Computed values

With HSE06@PBE, we obtain for a free-standing 2D crystal of W₃S₄Se₂ (space group Cm, no. 8) (1 ML) (remark: doubtful) an electron affinity of 3.5 eV. With PW91, we obtain for the point defect S_{F} in wurtzite lithium fluoride (on 1 of 18 sublattice sites) (remark: doubtful: it includes the strain energy of another functional's geometry) a substitution energy of 6.4 eV. Calculations on the point defect N_{O} (site 2 of 4) in hafnium zirconate (space group P2₁, no. 4) (6.25% N substitution) with DFT-PBEsol yield a lattice constant a of 5.128 Å, a lattice constant b of 5.195 Å, a lattice constant c of 5.260 Å, a mean distance from the doped site to its 3 nearest neighbours of 2.123 Å and a change in volume per atom of 0.420 %. With DFT (LDA), we obtain for Rb2Bi2Al2O7 (space group P-3m1) an electron effective mass of 0.74 electron masses. Calculations on a free-standing 2D crystal of NiClI (space group R3m, no. 160) (1 ML) with HSE03 yield a magnetic moment of 0.7 μB per atom. With SCAN, we obtain for Ge₅SiN₈ (space group Pm, no. 6) a theoretical widest gap near the Fermi level of 2.891 eV and a theoretical gap between filled and empty levels of 2.891 eV. With DFT-PBEsol, we obtain for a free-standing 2D crystal of WSSe (space group R3m, no. 160) (1 ML) (remark: doubtful) an ionization energy of 5.9 eV. With DFT-PBEsol, we obtain for the (100) surface of tetragonal zirconium(IV) oxide (slab thickness = 3.6 Å) an ionization energy of 6.1 eV. Calculations on the (112̄0) surface of 3R-LaCuO₂ (slab thickness = 3.9 Å) with PET-OMat-S (machine-learned potential) yield a surface energy of 0.6 J/m². With PBE+D3(BJ), we obtain for a sheet of MoSeTe (space group Pmn21) (1 layer) a work function of 4.3 eV. With DFT-PBE, we obtain for the point defect Pb_{Al} (site 3 of 3) in Al₅BN₆ (space group R3, no. 146) (on 1 of 20 sublattice sites) a theoretical widest gap near the Fermi level of 1.845 eV and a theoretical gap between filled and empty levels of 0.000 eV. Calculations on a thin film exposing the (101̄0) face of gallium mononitride (~14 Å thick, outermost Ga replaced by In) with DFT-r2SCAN yield an electron affinity of 4.0 eV. Calculations on a thin film exposing the (112̄0) face of AuCd intermetallic (~8 Å thick, outermost Cd replaced by Tl) with DFT-PBE (remark: doubtful) yield a density of states within about 0.2 eV of the Fermi level of 0.441 states/eV per atom. With DFT-PBEsol, we obtain for the neutral point defect Li_{Au} in Li₃Au intermetallic (space group Fm3̄m, no. 225) (32-atom host supercell, Au-rich regime) (remark: doubtful) a formation energy of 2.1 eV. With DFT-PBE, we obtain for ZrTaC₂ (zirconium tantalum carbide) (space group R3̄m, no. 166) (remark: doubtful: it includes the strain energy of another functional's geometry) a formation energy of -0.9 eV per atom. With DFT-PBEsol, we obtain for the neutral point defect v_{O} (next to 2 Ru) in Ba₃ZrRu₂O₉ (barium zirconium ruthenium oxide) (space group P6₃/mmc, no. 194) (calculated in a cell of 30 atoms) a mean outward shift of the defect site's first shell of neighbours of -0.081 Å and a largest shift of a host atom of 0.168 Å. With DFT-r2SCAN, we obtain for the point defect As_{S} in β-Zr₂N₂S (25% As substitution) a lattice constant a of 3.610 Å, a lattice constant c of 13.13 Å, a mean distance from the doped site to its 12 nearest neighbours of 3.157 Å and a change in volume per atom of 1.647 %. With DFT-PBE, we obtain for zinc-blende aluminium arsenide a lattice constant a of 5.728 Å, a density of 3.601 g/cm³, a mean distance to the nearest neighbour of 2.480 Å and a mean distance from Al to its 4 nearest neighbours of 2.480 Å. In experiments on AlAs (F-43m), a = 5.66 Å (cubic, single crystal, 300 K) and the density is 3.79 g/cm³ (298 K). With DFT-PBEsol, we obtain for In₂PSb (space group R3m, no. 160) a density of states within about 0.2 eV of the Fermi level of 0.062 states/eV per atom. Calculations on the (010) surface of NbMo intermetallic (space group Cmmm, no. 65) (slab thickness = 4.6 Å) with DFT-PBE yield a mean distance to the nearest neighbour of 2.613 Å, a distance between the film's outermost nuclei of 2.329 Å and a shortest distance between two atoms of 2.445 Å. With vdW-DF-cx, we obtain for S substituting for Sb (next to 4 Al) in GaAl5P4Sb2 (space group P1) (1 in 4) (remark: doubtful: it includes the strain energy of another functional's geometry) a substitution energy of -1.3 eV. With DFT-HSE06, we obtain for ZrCrN₂ (zirconium chromium nitride) (space group P6̄m2, no. 187) a theoretical band gap of 0.0 eV. With rev-vdW-DF2, we obtain for a free-standing 2D crystal of Ge₂SSe (space group P2₁/m, no. 11) (1 ML) a cleavage energy of 0.5 J/m². Calculations on the point defect Cd_{Ga} in BaLaGaO₄ (barium lanthanum gallium oxide) (space group P2₁2₁2₁, no. 19) (on 1 of 4 sublattice sites) with DFT-PBE yield a lattice constant a of 6.007 Å, a lattice constant b of 7.296 Å, a lattice constant c of 10.26 Å, a mean distance from the doped site to its 4 nearest neighbours of 2.166 Å and a change in volume per atom of 1.628 %.